Compound; System; Theory; Remark; Result
interstitial H in amorphous In-Si oxide (In:Si = 5:1); 155-atom sample no. 4; HSE06; "a learned potential made the glass; not checked against measurements; the RPA puts such levels lower in energy"; charge transition level ε(+1/-1) below the CBM using the lowest-energy site of each charge state (-1 state restricted to the hydride) -1.05 eV
gas-phase ligand exchange MoO2(acac)2 + SiH(CH3)3 → MoH(O)2(acac) + Si(CH3)3(OC(CH3)(CHC(CH3)(O))); acac: acetylacetonate; r2SCAN-D4//ωB97X-D3(BJ); not checked against measurements; enthalpy of reaction at 298 K 81.4 kJ/mol